{"compound": "Ag2CdSiS4", "space_group": "Pmn21", "system": "Ag migration by the vacancy mechanism, charge: 1, path: the easiest", "method": "HSE06 on a learned potential's paths", "migration energy ΔEm [eV]": 0.51}